Q: What does LAK on r2SCAN geometries give for an O atom (bonded to 3 In; 3.95 Å from the defect) at an O vacancy (charge 0; the missing O was bonded to 2 In and 1 Ga; nearest metals Ga at 1.9 Å, In at 1.9 Å, In at 2.4 Å, Zn at 3.3 Å and Zn at 3.4 Å) in low-density non-crystalline InGaZnO$_{4}$ (mass density 4.75 g/cm³) (remark: such values missed their lab check; a learned potential made the glass; the structure isn't a minimum in HSE06)?
A: The quadrupole coupling C_Q of ¹⁷O is 4.86 MHz.